Calculated properties

- Hf2TiS6 [C2/m, #12], nanosheet, 2 layers: PBE+D3(BJ) ⟨d_NN⟩ 2.477 Å, distance between the outermost atomic planes 8.707 Å, mean interlayer distance 5.718 Å
- CdHgZnS3 [P3m1, #156], (11-20) surface plane, 6.0 Å film: PBEsol ⟨d_NN⟩ 2.379 Å, separation of the film's two opposite outermost atomic planes 4.548 Å, minimum distance between any two atoms 2.248 Å
- MgV2O6 [C2/m, #12], (110) surface plane, 9.6 Å film: LDA ⟨d_NN⟩ 1.728 Å, separation of the film's two opposite outermost atomic planes 8.487 Å, minimum distance between any two atoms 1.627 Å
- Ge3C [P3m1], (11-20) surface, 3.6 Å film: PBEsol ⟨d_NN⟩ 2.011 Å, separation of the film's two opposite outermost atomic planes 2.966 Å, minimum distance between any two atoms 1.865 Å
- SiO2, thin (0001)-oriented layer, about 7 Å thick, with S for the outermost O: PBEsol ⟨d_NN⟩ 1.673 Å, distance between the outermost atomic planes 7.903 Å, nearest-neighbour distance from a substitution site to the rest of the slab 1.935 Å
- TiTaNb2C4 [P4mm], (110) surface, 11.1 Å film: r²SCAN ⟨d_NN⟩ 2.141 Å, separation of the film's two opposite outermost atomic planes 9.057 Å, minimum distance between any two atoms 2.068 Å
- L12 ZrIr3 [Pm-3m, #221], (111) surface plane, 11.5 Å film: PBE ⟨d_NN⟩ 2.763 Å, separation of the film's two opposite outermost atomic planes 9.175 Å, minimum distance between any two atoms 2.746 Å
- CuGaS2 [P3m1], (11-20) surface, 7.5 Å film: PBEsol (remark: doubtful) ⟨d_NN⟩ 2.233 Å, minimum distance between any two atoms 2.151 Å
- fluorite SrF2, (110) surface plane, 6.0 Å film: LDA ⟨d_NN⟩ 2.398 Å, separation of the film's two opposite outermost atomic planes 3.944 Å, minimum distance between any two atoms 2.367 Å
- MnZnS2, thin (110)-oriented layer, about 7 Å thick ({100} on the underlying cubic axes), with Ba for the outermost Mn: LDA ⟨d_NN⟩ 2.492 Å, distance between the outermost atomic planes 7.888 Å, nearest-neighbour distance from a substitution site to the rest of the slab 2.853 Å
- Cd2HgCl6 [C2/m], sheet, 2 layers: PBE+D3(BJ) ⟨d_NN⟩ 2.662 Å, distance between the outermost atomic planes 8.848 Å, mean interlayer distance 5.896 Å
- tetragonal BaNi2As2 [I4/mmm], (100) surface, 8.2 Å film: PBEsol ⟨d_NN⟩ 2.492 Å, separation of the film's two opposite outermost atomic planes 6.397 Å, minimum distance between any two atoms 2.263 Å